Computed values

Task: estimate the r2SCAN+U result for Li6CrBr8 (space group I4/mmm).
Answer: net moment 0.27 μB per atom

Q: What does r2SCAN meta-GGA give for Cr5Rh6Ir (space group Immm)?
A: The net moment is 0.00 μB per atom.

Q: What does r2SCAN meta-GGA give for MnNi2Pt6 (space group C2/m)?
A: The net moment is 0.00 μB per atom.

Task: estimate the r2SCAN+rVV10 result for Ba2Sr4Sb3O2 (space group I4/mmm).
Answer: net moment 0.00 μB per atom

Q: What does r2SCAN meta-GGA give for Hf3CoN (space group Cmcm)?
A: The net moment is 0.14 μB per atom.

Task: estimate the r2SCAN+U result for Bi2InCrO6 (space group P21/c).
Answer: net moment 0.30 μB per atom

Q: What does r2SCAN+rVV10 give for K3Sc2TiTe6 (space group C2/m)?
A: The net moment is 0.00 μB per atom.

Q: What does r2SCAN+U+rVV10 give for K2NaMnBr5 (space group Cmc21)?
A: The net moment is 0.00 μB per atom.

Task: estimate the r2SCAN+U result for Sr2CoPoO6 (space group P21/c).
Answer: net moment 0.00 μB per atom

Q: What does r2SCAN+rVV10 give for Ba2GaTiTe5 (space group Cmc21)?
A: The net moment is 0.00 μB per atom.

Task: estimate the r2SCAN meta-GGA result for FeCo5 (space group C2/m).
Answer: net moment 2.07 μB per atom

Task: estimate the r2SCAN meta-GGA result for Ba2SrOs3O12 (space group R-3m).
Answer: net moment 0.00 μB per atom

Task: estimate the r2SCAN+rVV10 result for RbAgPu2Br8 (space group P2/m).
Answer: net moment 0.00 μB per atom

Task: estimate the r2SCAN+U+rVV10 result for MnThBr6 (space group P-31m).
Answer: net moment 0.00 μB per atom

Task: estimate the r2SCAN meta-GGA result for Ti4FeIr5 (space group P4/mmm).
Answer: net moment 0.36 μB per atom

Q: What does r2SCAN meta-GGA give for Ti3Co2Ga4 (space group C2/m)?
A: The net moment is 0.00 μB per atom.

Task: estimate the r2SCAN+U result for Fe9Ti7O24 (space group P1).
Answer: net moment 0.70 μB per atom

Q: What does r2SCAN+U+rVV10 give for KNaFeBr4 (space group P21)?
A: The net moment is 0.00 μB per atom.

Task: estimate the r2SCAN meta-GGA result for Cs3AuF8 (space group P63mc).
Answer: net moment 0.00 μB per atom

Task: estimate the r2SCAN meta-GGA result for TiW5Cr6 (space group Immm).
Answer: net moment 0.13 μB per atom

Q: What does r2SCAN+U give for Na2TlMnF8 (space group C2/m)?
A: The net moment is 0.33 μB per atom.

Task: estimate the r2SCAN+rVV10 result for Y3BiSe (space group Pnma).
Answer: net moment 0.00 μB per atom

Task: estimate the r2SCAN+U result for TlMnCr2O8 (space group C2/m).
Answer: net moment 0.00 μB per atom

Task: estimate the r2SCAN meta-GGA result for Hf2TiPtN (space group P4/mmm).
Answer: net moment 0.00 μB per atom

Task: estimate the r2SCAN meta-GGA result for RbNa2ZrF8 (space group P2/m).
Answer: net moment 0.00 μB per atom

Q: What does r2SCAN meta-GGA give for NbCrRuZn (space group F-43m)?
A: The net moment is 0.75 μB per atom.

Task: estimate the r2SCAN meta-GGA result for RaRu2O6 (space group P-31m).
Answer: net moment 0.00 μB per atom

Task: estimate the r2SCAN meta-GGA result for CuSnSbO6 (space group P42nm).
Answer: net moment 0.00 μB per atom

Q: What does r2SCAN meta-GGA give for C14 Ti2Ni3Si?
A: The net moment is 0.27 μB per atom.

Task: estimate the r2SCAN meta-GGA result for Yb2O2(CO3) (space group Cmcm).
Answer: net moment 0.00 μB per atom

Q: What does r2SCAN+U+rVV10 give for LiV3I8 (space group R-3m)?
A: The net moment is 0.67 μB per atom.

Task: estimate the r2SCAN meta-GGA result for cubic GdNiSb.
Answer: net moment 0.00 μB per atom